Calculated properties

According to r²SCAN, Ar migration by the interstitial mechanism in GaP (zinc-blende, charge 0) has a migration barrier in all three dimensions of 0.86 eV.